Formula; System; Functional; Remark; Result
amorphous InGaZnO4; "In atom (with a share of the trapped electrons; neighbours O at 2.08, 2.10 and 2.11 Å; nearest metal In at 2.95 Å; 6.15 Å from the defect) at an O vacancy holding one H (charge -1; as H on metal; the missing O was bonded to 3 In; nearest metals In at 1.9 Å, In at 2.0 Å, In at 2.2 Å, Zn at 3.0 Å and In at 3.1 Å)"; HSE06 ΔSCF on r²SCAN geometries; "not checked against measurements; a learned potential made the glass; it may ionize in a larger cell; metals trap two of the electrons, and in HSE06 such forms are almost never as stable as charge +1; without the cell's charged background, about 0.2 eV higher per unit of positive charge"; In 3d core-level binding energy shift relative to the In average in the defect-free film -0.51 eV
amorphous phase of In-Ga-Zn-O with 1:1:4 cation stoichiometry; metal atom (of those within 4 Å) whose 1s level changes most at an O vacancy (charge +2); LAK ΔSCF on r²SCAN geometries; "not checked against measurements; a learned potential made the glass; without the cell's charged background, about 0.2 eV higher per unit of positive charge; some sites include a lasting rearrangement of the glass"; "In 3d ⟨ΔE_b⟩ over 4 In sites (zero at the mean In binding energy of the film without defects) 0.37 eV; minimum In 3d core-level shift (CLS) across 4 In sites, referenced to the mean In binding energy in the defect-free film 0.23 eV; In 3d chemical shift with respect to the average In 3d binding energy in the defect-free film, highest of 4 sites where that atom is indium 0.49 eV; Zn 2p ⟨ΔE_b⟩ over 11 Zn sites (zero at the mean Zn binding energy of the film without defects) 0.70 eV; minimum Zn 2p core-level shift (CLS) across 11 Zn sites, referenced to the mean Zn binding energy in the defect-free film -0.14 eV; Zn 2p chemical shift with respect to the average Zn 2p binding energy in the defect-free film, highest of 11 sites where that atom is zinc 1.15 eV"
amorphous In-Zn-O with In:Zn = 5:1; "In atom (neighbours O at 2.09, 2.13, 2.18, 2.18 and 2.18 Å; H at 1.87 Å; nearest metal In at 3.13 Å; 1.87 Å from the defect) at an O vacancy holding one H (charge -1; as H on metal; the missing O was bonded to 3 In; nearest metals In at 1.9 Å, In at 2.0 Å, In at 2.4 Å, In at 2.7 Å and Zn at 4.0 Å)"; LAK ΔSCF on r²SCAN geometries; "not checked against measurements; a learned potential made the glass; the structure isn't a minimum in HSE06; it may ionize in a larger cell; metals trap two of the electrons, and in HSE06 such forms are almost never as stable as charge +1; without the cell's charged background, about 0.2 eV higher per unit of positive charge"; In 3d core-level binding energy shift relative to the In average in the defect-free film -0.69 eV
amorphous In-Zn oxide (In:Zn = 2:1); "In atom (neighbours O at 2.02, 2.05, 2.09 and 2.13 Å; nearest metal In at 3.22 Å; 2.42 Å from the defect) at an O vacancy (charge +2; the missing O was bonded to 3 In; nearest metals In at 2.2 Å, In at 2.4 Å, In at 2.6 Å, In at 3.2 Å and Zn at 3.3 Å)"; HSE06 ΔSCF on r²SCAN geometries; "not checked against measurements; a learned potential made the glass; without the cell's charged background, about 0.2 eV higher per unit of positive charge"; In 3d core-level binding energy shift relative to the In average in the defect-free film 0.46 eV
amorphous phase of In-Ga-Zn-O with 2:2:1 cation stoichiometry; "In atom (with a share of the trapped electrons; neighbours O at 2.15, 2.18, 2.27, 2.31 and 2.39 Å; nearest metal In at 2.83 Å; 2.74 Å from the defect) at interstitial H (charge -1; as a hydroxyl; nearest metals Ga at 2.4 Å, In at 2.6 Å, In at 2.7 Å, In at 3.2 Å and In at 3.2 Å)"; LAK ΔSCF on r²SCAN geometries; "not checked against measurements; a learned potential made the glass; metals trap two of the electrons, and in HSE06 such forms are almost never as stable as charge +1; includes a lasting rearrangement of the glass; without the cell's charged background, about 0.2 eV higher per unit of positive charge"; In 3d core-level binding energy shift relative to the In average in the defect-free film -0.42 eV
amorphous In2O3; "In atom (with a share of the trapped electrons; neighbours O at 2.05, 2.07 and 2.29 Å; nearest metal In at 2.87 Å; 1.62 Å from the defect) at an O vacancy (charge 0; the missing O was bonded to 4 In; nearest metals In at 1.6 Å, In at 1.8 Å, In at 2.2 Å, In at 2.5 Å and In at 3.6 Å)"; r²SCAN ΔSCF; "not checked against measurements; a learned potential made the glass"; In 3d core-level binding energy shift relative to the In average in the defect-free film -0.39 eV
amorphous phase of In-Ga-Zn-O with 2:1:1 cation stoichiometry; "In atom (with a share of the trapped electrons; neighbours O at 2.11, 2.18, 2.20, 2.26 and 2.26 Å; nearest metal In at 2.87 Å; 1.86 Å from the defect) at an O vacancy (charge 0; the missing O was bonded to 3 In; nearest metals In at 1.7 Å, In at 1.9 Å, In at 2.3 Å, In at 3.1 Å and Ga at 3.3 Å)"; LAK ΔSCF on r²SCAN geometries; "not checked against measurements; a learned potential made the glass"; In 3d core-level binding energy shift relative to the In average in the defect-free film -0.68 eV
amorphous In-Ga-O with In:Ga = 3:1; "In atom (neighbours O at 2.06, 2.26, 2.30, 2.37 and 2.40 Å; H at 1.73 Å; nearest metal Ga at 2.94 Å; 1.73 Å from the defect) at an O vacancy holding one H (charge +1; as H on metal; the missing O was bonded to 4 In; nearest metals In at 2.1 Å, In at 2.2 Å, In at 2.3 Å, In at 3.0 Å and Ga at 3.3 Å)"; LAK ΔSCF on r²SCAN geometries; "not checked against measurements; a learned potential made the glass; without the cell's charged background, about 0.2 eV higher per unit of positive charge"; In 3d core-level binding energy shift relative to the In average in the defect-free film 0.42 eV
amorphous phase of In-Ga-Zn-O with 5:1:3 cation stoichiometry; "In atom (with a share of the trapped electrons; neighbours O at 2.12, 2.14 and 2.30 Å; nearest metal Ga at 2.71 Å; 2.6 Å from the defect) at an O vacancy holding one H (charge -1; as H on metal; the missing O was bonded to 1 Ga and 2 Zn; nearest metals Zn at 2.0 Å, Zn at 2.0 Å, Ga at 2.1 Å, In at 2.6 Å and Ga at 3.3 Å)"; LAK ΔSCF on r²SCAN geometries; "not checked against measurements; a learned potential made the glass; metals trap two of the electrons, and in HSE06 such forms are almost never as stable as charge +1; without the cell's charged background, about 0.2 eV higher per unit of positive charge"; In 3d core-level binding energy shift relative to the In average in the defect-free film -0.06 eV
amorphous phase of In-Ga-Zn-O with 10:1:1 cation stoichiometry; "In atom (with a share of the trapped electrons; neighbours O at 2.10, 2.13, 2.16 and 2.35 Å; nearest metal In at 2.83 Å; 3.87 Å from the defect) at interstitial H (charge -1; as a hydroxyl; nearest metals Ga at 2.4 Å, In at 2.8 Å, In at 3.0 Å, In at 3.1 Å and In at 3.1 Å)"; HSE06 ΔSCF on r²SCAN geometries; "not checked against measurements; a learned potential made the glass; metals trap two of the electrons, and in HSE06 such forms are almost never as stable as charge +1; includes a lasting rearrangement of the glass; without the cell's charged background, about 0.2 eV higher per unit of positive charge"; In 3d core-level binding energy shift relative to the In average in the defect-free film -0.15 eV
amorphous In-Zn-O with In:Zn = 1:5; "In atom (with a share of the trapped electrons; neighbours O at 2.08, 2.13 and 2.18 Å; nearest metal In at 2.98 Å; 1.76 Å from the defect) at an O vacancy (charge 0; the missing O was bonded to 3 In; nearest metals In at 1.8 Å, In at 1.9 Å, In at 2.3 Å, Zn at 3.1 Å and Zn at 3.2 Å)"; LAK ΔSCF on r²SCAN geometries; "not checked against measurements; a learned potential made the glass"; In 3d core-level binding energy shift relative to the In average in the defect-free film -0.09 eV
amorphous In-Ga-Zn oxide (In:Ga:Zn = 3:1:2); "In atom (with a share of the trapped electrons; neighbours O at 2.14, 2.18 and 2.28 Å; nearest metal Zn at 2.88 Å; 1.65 Å from the defect) at an O vacancy (charge 0; the missing O was bonded to 1 In and 3 Zn; nearest metals In at 1.7 Å, Zn at 2.0 Å, Zn at 2.3 Å, Zn at 2.5 Å and Zn at 3.4 Å)"; r²SCAN ΔSCF; "not checked against measurements; a learned potential made the glass; it may ionize in a larger cell"; In 3d core-level binding energy shift relative to the In average in the defect-free film -0.55 eV